Calculated properties

Formula, Case, Theory, Remark, Result
the reaction Ir(EtCp)(CO)2* → Ir(EtCp)(CO)* + CO* on Ir(111) precovered with 7.4 O per nm², 1.61 nm² cell, rev-vdW-DF2, this method missed its lab check on clean surfaces' barriers; the saddle has no imaginary mode on a rigid slab, "forward barrier Ea,fwd, referenced to the adsorbed reactant 0.51 eV; saddle-point energy with respect to the gaseous reactant -1.51 eV"
Cl-for-O substitution in amorphous In-Zn oxide with 1 In to every 1 Zn, "first shell of the O site before the defect is introduced: Zn at 1.95 Å, In at 2.05 and 2.11 Å", DD-PBE0, a learned potential made the glass; not checked against measurements; one site in one model; includes a lasting rearrangement of the glass, "Fermi level, counted upwards from the conduction band minimum, at which the ion takes two electrons and parts into a neutral O vacancy and a distant ion (charge +1) 0.51 eV"
all-amorphous HfO2-on-SiO2 stack, "O vacancy with added H (charge +1; at the interface; nearest its centre are H at 0.0 Å, Si at 1.5 Å and Hf at 2.3 Å) in a stack", PBEsol on HSE06 geometries, atoms' shifts narrowly missed their lab check; one small model of the interface, "defect-induced O 1s core-level binding-energy shift without final-state effects, for an individual atom 2.7 Å from the defect centre 0.37 eV; defect-induced O 1s core-level binding-energy shift without final-state effects, for an individual atom 3.0 Å from the defect centre 0.37 eV; defect-induced Si 2p core-level binding-energy shift without final-state effects, for an individual atom 3.1 Å from the defect centre 0.45 eV; defect-induced O 1s core-level binding-energy shift without final-state effects, for an individual atom 3.2 Å from the defect centre 0.20 eV; defect-induced O 1s XPS binding energy shift in the initial-state approximation for the one atom of the lower-valued of 2 types located 3.3 Å from the center of the defect 0.17 eV; initial-state contribution to the defect-induced O 1s binding-energy shift ΔEB of an individual atom 3.3 Å from the defect center (algebraically higher of 2 distinct shifts at that distance) 0.29 eV"
non-crystalline In-Ga oxide of metal composition In:Ga = 3:1, "O atom (bonded to 2 In and 1 Ga; 3.16 Å from the defect) at interstitial H (charge -1; as H on metal; nearest metals In at 1.8 Å, In at 2.1 Å, In at 2.3 Å, In at 2.8 Å and In at 3.5 Å)", r2SCAN meta-GGA, such values missed their lab check; a learned potential made the glass; usually not the lowest form at this charge, ¹⁷O quadrupole coupling C_Q (eQV_zz/h) 5.76 MHz; electric-field-gradient (EFG) asymmetry η 0.61